| crystal | symmetry | functional | average electron effective mass [m_e] |
|---|---|---|---|
| triclinic C15H12Ag2N4O6S | No. 2 | r2SCAN+rVV10 | 7.10 |
| triclinic C8H13BaCoNO10 | No. 2 | r2SCAN+U+rVV10 | 15.00 |
| monoclinic Mg3MnSe4 | No. 13 | DFT (r2SCAN) | 0.33 |
| C3H6CdO6 | C2/c | r2SCAN+rVV10 | 2.30 |
| triclinic Na4MoO5 | No. 2 | DFT (r2SCAN) | 16.00 |
| GeSeBr | C2/m | r2SCAN+rVV10 | 0.47 |
| monoclinic Na6NiO4 | No. 9 | r2SCAN+U | 0.36 |
| triclinic C22H24N6O12Zn2 | No. 2 | r2SCAN+rVV10 | 13.00 |
| half-Heusler LiMgAs | - | DFT (r2SCAN) | 0.31 |
| monoclinic MgSc2I6 | No. 12 | r2SCAN+rVV10 | 1.80 |
| Y2Te2S | Ibam | r2SCAN+rVV10 | 0.41 |
| orthorhombic SrPb2HgF8 | No. 47 | DFT (r2SCAN) | 0.94 |
| triclinic Zn2Mn(AsO4)2 | No. 2 | r2SCAN+U | 0.37 |
| tetragonal Rb2AgBrCl6 | No. 139 | r2SCAN+rVV10 | 0.29 |
| monoclinic C14H16BrNO4 | No. 4 | r2SCAN+rVV10 | 12.00 |
| tetragonal CePaSi2O8 | No. 119 | DFT (r2SCAN) | 12.00 |
| tetragonal Tl2ZnGeTe4 | No. 121 | r2SCAN+rVV10 | 0.23 |
| triclinic SbICl6 | No. 2 | r2SCAN+rVV10 | 1.10 |
| Tl2SiSeS2 | P-1 | r2SCAN+rVV10 | 0.47 |
| hexagonal ordered BaGe2.5Si1.5O9 | No. 174 | DFT (r2SCAN) | 0.51 |
| cubic In5S4 | No. 205 | r2SCAN+rVV10 | 5.80 |
| trigonal AgCu(BF4)2 | No. 164 | DFT (r2SCAN) | 0.69 |
| trigonal Rb3TlTe2O8 | No. 164 | DFT (r2SCAN) | 0.66 |
| Al2SeO6 | Pnnm | DFT (r2SCAN) | 0.74 |
| monoclinic AgCd3Cl8 | No. 12 | r2SCAN+rVV10 | 2.20 |
| tetragonal Cu6TaVTe8 | No. 115 | r2SCAN+rVV10 | 1.40 |
| monoclinic Ba2Cu3O6 | No. 10 | DFT (r2SCAN) | 2.20 |
| monoclinic RaSrCuO3 | No. 12 | DFT (r2SCAN) | 1.50 |
| monoclinic KBiSn2Br8 | No. 10 | r2SCAN+rVV10 | 0.49 |
| monoclinic C5H6O2S3Se | No. 14 | r2SCAN+rVV10 | 4.10 |
| monoclinic Ba5SrLa2Fe4O15 | No. 9 | r2SCAN+U | 17.00 |
| CaCo3O(PO4)3 | P21/m | r2SCAN+U | 21.00 |